PtGeSeS2 [C2/m] by HSE06+SOC -> intrinsic electron or hole concentration at 900 K 1.1e+15 per cm³
SnIn2Te4 [I-4] by HSE06+SOC -> intrinsic electron or hole concentration at 600 K 9e+16 per cm³, intrinsic electron or hole concentration at 900 K 1.5e+18 per cm³
tetragonal WSi2 by r2SCAN+SOC (remark: The undoped crystal's own electrons and holes change the coefficient by 10 μV/K or more up to 10²⁰ per cm³ at 300 K, up to 10²¹ at 600 K and up to 10²¹ at 900 K, and the second set's often at heavier doping and lower temperature too. Those values, of which some even have their sign reversed, hang on the overlap, and on giving electrons and holes the same relaxation time. HSE06 gives these bands no gap) -> intrinsic electron or hole concentration at room temperature 8.9e+20 per cm³, intrinsic electron or hole concentration at 600 K 9.1e+20 per cm³, intrinsic electron or hole concentration at 900 K 9.4e+20 per cm³
PdZnLa2O6 [P21/c] by r2SCAN+SOC -> intrinsic electron or hole concentration at 900 K 2.2e+16 per cm³
ZrZnSr2S5 [Cmc21] by r2SCAN+SOC (remark: The undoped crystal's own electrons and holes change the coefficient by 10 μV/K or more up to 10¹⁸ per cm³ at 900 K, and the second set's often at heavier doping and lower temperature too. Those values hang on the gap, and on giving electrons and holes the same relaxation time. r2SCAN usually makes a gap too narrow. HSE06 gives these bands a gap of 1.73 eV) -> intrinsic electron or hole concentration at 600 K 9e+14 per cm³, intrinsic electron or hole concentration at 900 K 9.3e+16 per cm³
AlInCu2Se3S [P1] by HSE06+SOC -> intrinsic electron or hole concentration at 900 K 2.4e+15 per cm³
Pd3NiZrHf2As4 [Pm] by r2SCAN+SOC (remark: The undoped crystal's own electrons and holes change the coefficient by 10 μV/K or more up to 10²⁰ per cm³ at 300 K, up to 10²¹ at 600 K and up to 10²¹ at 900 K, and the second set's often at heavier doping and lower temperature too. Those values, of which some even have their sign reversed, hang on the overlap, and on giving electrons and holes the same relaxation time. r2SCAN can close a real gap. HSE06 gives these bands no gap) -> intrinsic electron or hole concentration at room temperature 2.2e+20 per cm³, intrinsic electron or hole concentration at 600 K 3.1e+20 per cm³, intrinsic electron or hole concentration at 900 K 4.6e+20 per cm³
CuLaTeS [P21/c] by r2SCAN+SOC (remark: The undoped crystal's own electrons and holes change the coefficient by 10 μV/K or more up to 10¹⁸ per cm³ at 600 K and up to 10¹⁹ at 900 K, and the second set's often at heavier doping and lower temperature too. Those values hang on the gap, and on giving electrons and holes the same relaxation time. r2SCAN usually makes a gap too narrow. HSE06 gives these bands a gap of 0.87 eV) -> intrinsic electron or hole concentration at room temperature 2.9e+14 per cm³, intrinsic electron or hole concentration at 600 K 1.8e+17 per cm³, intrinsic electron or hole concentration at 900 K 2.3e+18 per cm³
RbCuO [I4/mmm] by r2SCAN+SOC (remark: The undoped crystal's own electrons and holes change the coefficient by 10 μV/K or more up to 10¹⁸ per cm³ at 900 K, and the second set's often at heavier doping and lower temperature too. Those values hang on the gap, and on giving electrons and holes the same relaxation time. r2SCAN usually makes a gap too narrow; The holes are so heavy that they may hop rather than move in bands, which the calculation assumes) -> intrinsic electron or hole concentration at 900 K 3.8e+16 per cm³
3R-CaGe2 by r2SCAN+SOC (remark: The undoped crystal's own electrons and holes change the coefficient by 10 μV/K or more up to 10²⁰ per cm³ at 300 K, up to 10²⁰ at 600 K and up to 10²⁰ at 900 K, and the second set's often at heavier doping and lower temperature too. Those values, of which some even have their sign reversed, hang on the overlap, and on giving electrons and holes the same relaxation time. r2SCAN can close a real gap) -> intrinsic electron or hole concentration at room temperature 4.5e+20 per cm³, intrinsic electron or hole concentration at 600 K 4.7e+20 per cm³, intrinsic electron or hole concentration at 900 K 5.1e+20 per cm³
LaSr3P3 [P213] by r2SCAN+SOC -> intrinsic electron or hole concentration at 900 K 2e+16 per cm³
Tl2SiSe3 [P-1] by HSE06+SOC -> intrinsic electron or hole concentration at 900 K 1e+15 per cm³
TiLa3As5 [P63/mcm] by HSE06+SOC -> intrinsic electron or hole concentration at room temperature 1.7e+21 per cm³, intrinsic electron or hole concentration at 600 K 1.7e+21 per cm³, intrinsic electron or hole concentration at 900 K 1.7e+21 per cm³
ZnTe [Cmcm] by r2SCAN+SOC (remark: The undoped crystal's own electrons and holes change the coefficient by 10 μV/K or more up to 10²¹ per cm³ at 300 K, up to 10²¹ at 600 K and up to 10²¹ at 900 K, and the second set's often at heavier doping and lower temperature too. Those values hang on the overlap, and on giving electrons and holes the same relaxation time. r2SCAN can close a real gap) -> intrinsic electron or hole concentration at room temperature 1.8e+21 per cm³, intrinsic electron or hole concentration at 600 K 1.8e+21 per cm³, intrinsic electron or hole concentration at 900 K 1.9e+21 per cm³
Y2CrN4 [P21/m] by r2SCAN+SOC -> intrinsic electron or hole concentration at 900 K 4.2e+16 per cm³
Cd4Te2SeS [I-42m] by HSE06+SOC -> intrinsic electron or hole concentration at 600 K 1.3e+14 per cm³, intrinsic electron or hole concentration at 900 K 1.3e+16 per cm³